formula, symmetry, functional, remark, energy of formation [eV per atom]
MnFe2Sn, P4/mmm, SevenNet-0 (machine-learned potential), doubtful: it relaxed to a cell whose proportions differ from the given one's by over 8%, 0.10